Calculated properties

Within r²SCAN+SOC, CaMgPd2Zn [I-4m2] is found to have a mean density of states in a window of roughly ±0.2 eV centred on E_F of 0.342 states/eV per atom.
Within GGA-PBEsol, monoclinic AlMg₄Ir₄B [No. 12] is found to have a mean density of states in a window of roughly ±0.2 eV centred on E_F of 0.348 states/eV per atom, a G_VRH of 55.50 GPa, a Young's modulus (Voigt–Reuss–Hill average) of 146.7 GPa, a VRH Poisson's ratio of 0.322, an aggregate compressional wave velocity V_P of 4.687 km s⁻¹ and an isotropic aggregate V_S of 2.402 km s⁻¹.